DFT results

Within DFT (PBEsol), hexagonal close-packed nickel(11-20) surface (slab thickness = 3.7 Å) is found to have a net magnetic moment μ of 0.77 μB/atom.

Au2MnZn(110) surface (space group Fm-3m, cubic) (slab thickness = 8.9 Å) was studied in DFT (r2SCAN), where its net magnetic moment μ equals 1.14 μB/atom.

The (11-20) surface of CePdSb (space group P63/mmc) (6.8 Å film) was studied in DFT (PBEsol), where its net magnetic moment μ equals 0.33 μB/atom.

Within DFT (PBEsol), Co3V(0001) surface (space group R-3m, rhombohedral) (slab thickness = 8.0 Å) (remark: doubtful) is found to have a net magnetic moment μ of 0.56 μB/atom.

Within DFT (LDA), GeMnTe3 (space group R-3, rhombohedral) is found to have a net magnetic moment μ of 0.70 μB/atom.

The (110) surface of Cs2TlRuF6 (space group Fm-3m) (9.8 Å film) was studied in DFT (PBEsol), where its net magnetic moment μ equals 0.10 μB/atom.

Within optPBE-vdW, Co3Fe2(0001) surface (space group R-3m, rhombohedral) (slab thickness = 10.1 Å) (remark: not the ground state) is found to have a net magnetic moment μ of 1.88 μB/atom.

Within DFT (r2SCAN), cubic cesium sodium iron chloride is found to have a net magnetic moment μ of 0.50 μB/atom.

A (100) film of RhCo2Pt (about 7 Å thick) was studied in DFT (r2SCAN), where its net magnetic moment μ equals 1.36 μB/atom.

Within DFT (r2SCAN), NbNiSi2(100) surface (space group P4/nmm, tetragonal) (slab thickness = 7.1 Å) is found to have a net magnetic moment μ of 0.03 μB/atom.

Within DFT (r2SCAN), the (11-20) surface of KLiMnCl6 (space group P312) (12.5 Å film) is found to have a net magnetic moment μ of 0.33 μB/atom.

Within DFT (r2SCAN), Fe5Pd4Pt(110) surface (space group P4/mmm, tetragonal) (slab thickness = 7.6 Å) is found to have a net magnetic moment μ of 1.78 μB/atom.

Within BLYP, FeIr2Ni8(100) surface (space group C2/m, monoclinic) (slab thickness = 12.3 Å) is found to have a net magnetic moment μ of 0.85 μB/atom.

Within HISS, Ir2O6Y (space group P-31m, trigonal) is found to have a net magnetic moment μ of 0.33 μB/atom.

Within WC, MnN3Zn2(100) surface (space group Cmc21, orthorhombic) (slab thickness = 9.4 Å) (remark: not the ground state) is found to have a net magnetic moment μ of 0.30 μB/atom.

Within hybrid DFT (HSE06), BFeSr(100) surface (space group P4/nmm, tetragonal) (slab thickness = 5.5 Å) is found to have a net magnetic moment μ of 0.61 μB/atom.